When CrB-type calcium monosilicide (Cmcm, No. 63) ((011) surface orientation, [100] transport direction, no grain boundaries, purely diffuse surface scattering) is calculated with r²SCAN + a Boltzmann size-effect model (remark: not checked against measurements; its bulk resistivity comes from a calculation that missed its lab check), the square-wire resistivity at 295 K and 5 nm linewidth is 91.6 μΩ·cm, the square-wire resistivity at 295 K and 10 nm linewidth is 65.7 μΩ·cm and the square-wire resistivity at 295 K and 20 nm linewidth is 52.3 μΩ·cm.
When titanium tin carbide MAX phase ((0001) surface orientation, [11-20] transport direction, no grain boundaries, purely diffuse surface scattering) is calculated with r²SCAN + a Boltzmann size-effect model (remark: not checked against measurements; its bulk resistivity comes from a calculation that missed its lab check), the square-wire resistivity at 295 K and 5 nm linewidth is 26.3 μΩ·cm, the square-wire resistivity at 295 K and 10 nm linewidth is 18.5 μΩ·cm and the square-wire resistivity at 295 K and 20 nm linewidth is 14.6 μΩ·cm.
We ran RPBE + a Boltzmann size-effect model on body-centered cubic tungsten (orientation-averaged, single crystal, diffuse surface scattering (p = 0)) (remark: not checked against measurements) and found that its square-wire resistivity at 295 K and 5 nm linewidth is 22.7 μΩ·cm, its square-wire resistivity at 295 K and 10 nm linewidth is 14.1 μΩ·cm, its square-wire resistivity at 295 K and 20 nm linewidth is 9.75 μΩ·cm and its square-wire resistivity at 295 K and 50 nm linewidth is 7.13 μΩ·cm.
We ran r²SCAN + a Boltzmann size-effect model on tetragonal tungsten disilicide ((101)-oriented single crystal, current in the (101) plane at 90° to [010], completely diffuse boundary scattering at the surfaces) (remark: not checked against measurements; its bulk resistivity comes from a calculation that missed its lab check) and found that its square-wire resistivity at 295 K and 5 nm linewidth is 81.8 μΩ·cm, its square-wire resistivity at 295 K and 10 nm linewidth is 46.3 μΩ·cm and its square-wire resistivity at 295 K and 20 nm linewidth is 28.0 μΩ·cm.